Simulation summary

r²SCAN+rVV10 predicts that initially bare Au(100), after adsorbing 11.9 Cl per nm² (1.34 nm² cell) (remark: a rebuilt layer, which a real surface needn't reach; from a provisional projection) has a mean ICOHP of the intact back bonds to Au before the modification (lifted surface Au bonded to 2 Cl of the added atoms) of -0.83 eV and a mean ICOHP of the intact back bonds to Au after the modification (lifted surface Au bonded to 2 Cl of the added atoms) of -0.20 eV.